An O atom (bonded to 1 In and 2 Ga; 3.10 Å from the defect) at an O vacancy holding two H (charge +2; as one H on metal and a hydroxyl; the missing O was bonded to 1 In, 1 Ga and 1 Zn; nearest metals Zn at 1.9 Å, Ga at 2.0 Å, In at 2.5 Å, Ga at 2.7 Å and Ga at 3.1 Å) in glassy InGaZnO4 was studied in r²SCAN (remark: not checked against measurements; a learned potential made the glass; without the cell's charged background, about 0.2 eV higher per unit of positive charge; with the core hole its sign may differ), where its initial-state ΔBE(O 1s) vs. the O mean in the defect-free film equals 0.14 eV and its ΔE_B(O 1s, initial state) with respect to the same site in the defect-free cell equals 0.24 eV.